First-principles data

DFT-r2SCAN run on NbW2 (I4/mmm), (213) surface finished: E_vac − EF = 4.01 eV
DFT-r2SCAN run on B19 MoIr (Pmma), (011) surface finished: E_vac − EF = 4.63 eV
DFT-r2SCAN run on Sc3InO2 (Pmmn, orthorhombic), (012) face finished: E_vac − EF = 3.70 eV
DFT-r2SCAN run on NaAl4W3Re4O27 (Pmc2_1, orthorhombic), (210) face finished: E_vac − EF = 5.43 eV
DFT-PBEsol run on Rh5Si3 (Pbam), (010) surface finished: E_vac − EF = 4.40 eV
DFT-r2SCAN run on L10 NiCu (P4/mmm, tetragonal), (101) face finished: E_vac − EF = 4.93 eV
DFT-r2SCAN run on LaPt (Cmcm, orthorhombic), (112) face finished: E_vac − EF = 2.95 eV
r²SCAN+rVV10 run on Li2Sr3Ge3 (Cmcm), (010) surface finished: E_vac − EF = 2.94 eV
r²SCAN+rVV10 run on TiCuGe (Pnma, orthorhombic), (210) face finished: E_vac − EF = 4.62 eV
DFT-r2SCAN run on ScAgSn (F-43m, cubic), (110) face finished: E_vac − EF = 4.13 eV
DFT-r2SCAN run on Ta5GaSn2 (I4/mcm, tetragonal), (411) face finished: E_vac − EF = 4.22 eV
DFT-r2SCAN run on MgTi4O3 (R-3m, rhombohedral), (0001) face finished: E_vac − EF = 4.33 eV
r²SCAN+D4 run on HfSe (P4/nmm, tetragonal), (001) face finished: E_vac − EF = 3.36 eV
DFT-r2SCAN run on Ta2CuZn3 (P6_3/mmc, hexagonal), (10-10) face, another cut finished: E_vac − EF = 4.01 eV
DFT-r2SCAN run on LiMg4Cd2Ga (I4/mcm, tetragonal), (211) face finished: E_vac − EF = 3.57 eV
DFT-r2SCAN run on Sc3S4 (C2/m, monoclinic), (101) face finished: E_vac − EF = 3.68 eV
DFT-r2SCAN run on Li2Ca2Cu3Zn12 (R-3m, rhombohedral), (10-11) face finished: E_vac − EF = 3.71 eV
DFT-PBEsol run on Sc2Al5Si (P4/mmm, tetragonal), (111) face finished: E_vac − EF = 4.07 eV
DFT-PBEsol run on MgPdAs (I4/mmm, tetragonal), (112) face finished: E_vac − EF = 4.48 eV
DFT-r2SCAN run on Cu2GaO4 (R-3m), (0001) surface finished: E_vac − EF = 6.06 eV
DFT-r2SCAN run on NiSn2 (Fm-3m, cubic), (331) face, no spin finished: E_vac − EF = 4.41 eV
DFT-r2SCAN run on monoclinic NiP2, (100) face, no spin finished: E_vac − EF = 5.02 eV
DFT-PBEsol run on AcIn3 (Pm-3m, cubic), (111) face finished: E_vac − EF = 3.39 eV
DFT-PBEsol run on Ir2Cu3 (R-3m), (01-12) surface finished: E_vac − EF = 5.13 eV
DFT-r2SCAN run on Lu3SiSe2 (Immm, orthorhombic), (010) face finished: E_vac − EF = 2.70 eV
DFT-r2SCAN run on AlB2-type MgB2 (P6/mmm, hexagonal), (11-22) face finished: E_vac − EF = 3.82 eV
r²SCAN+rVV10 run on YPdSi2 (Cmcm), (131) surface finished: E_vac − EF = 4.33 eV
DFT-r2SCAN run on CaY3O2N2 (I4/mmm, tetragonal), (100) face finished: E_vac − EF = 2.08 eV
DFT-r2SCAN run on Bi2In3O8 (C2/m, monoclinic), (100) face finished: E_vac − EF = 4.80 eV
DFT-r2SCAN run on Y4TaN5 (C2/m, monoclinic), (101) face finished: E_vac − EF = 1.63 eV
r²SCAN+D4 run on Li6BiTe2 (P-3m1, trigonal), (0001) face finished: E_vac − EF = 3.82 eV
DFT-r2SCAN run on C15 LuCo2, (111) face finished: E_vac − EF = 2.83 eV